{"formula": "CuCd2GaTe4", "sg": "I-42m", "case": "neutral Cd vacancy", "xc": "r2SCAN+rVV10", "change of the net moment by a vacancy [μB]": 0.00}
{"formula": "GaAl3P4", "sg": "P-43m", "case": "(100) surface", "xc": "r²SCAN", "remark": "on (100), nearest to Al and P", "barrier to splitting gaseous H2 in r2SCAN [eV]": 0.319, "transition-state energy for splitting H2 in r2SCAN [eV]": 0.32}
{"formula": "antiperovskite La3AlC", "case": "(110) surface", "xc": "r2SCAN+rVV10", "surface energy [J/m2]": 0.92}
{"formula": "Ba15ZnZr10O35", "sg": "I-4", "case": "NM calculation", "xc": "r²SCAN", "formation energy [eV/atom]": -3.35}
{"formula": "Nb8Rh", "sg": "I4/mmm", "xc": "r²SCAN", "magnetic moment [μB/atom]": 0.00}
{"formula": "CuSbF6", "sg": "Fm-3m", "xc": "HSE", "theoretical least direct gap [eV]": 0.48}
{"formula": "Ti2Si2O7", "sg": "C2/m", "case": "neutral O-site vacancy (V_O)", "xc": "r2SCAN+U", "change of the net moment by a vacancy [μB]": 0.00}
{"formula": "K2SiAs2", "sg": "Ibam", "xc": "r²SCAN", "volume [Å³/atom]": 29.6}
{"formula": "AgP15", "sg": "P-1", "case": "scheme: MBD-FI, parts: layers", "xc": "HSE06 without dispersion (on r2SCAN+rVV10's structures)", "exfoliation energy in HSE06 without a dispersion term [meV/Å²]": 1.5}
{"formula": "Sr2CuSi", "sg": "R3m", "xc": "r2SCAN+rVV10", "magnetic moment [μB/atom]": 0.00}
{"formula": "ordered Rb1.5K0.5O", "sg": "C2/m", "xc": "r²SCAN", "theoretical band gap [eV]": 1.89}
{"formula": "Sr3Ga3Ge2SbO14", "sg": "P321", "xc": "HSE", "theoretical band gap [eV]": 5.06}